Computed values

r²SCAN, from the Fermi surface gives the Pt-Au-Ga compound Pt₂Au₄Ga (I4/mmm, No. 139) a ⟨ωp⟩ of 7.57 eV.
r²SCAN gives Cs3SrSiS4I (P21/c) a r2SCAN high-frequency relative permittivity of 3.39.
r²SCAN predicts that B1 indium phosphide has a r2SCAN electron-phonon resistivity at 300 K in the lowest-resistivity direction, including any SOC correction of 40.39 μΩ cm and a phonon-limited mass resistivity at 300 K of 235.7 μΩ cm g/cm³.
r²SCAN gives the (105) surface of CsIn2SbAs (I4mm) a surface energy of 0.25 J/m^2.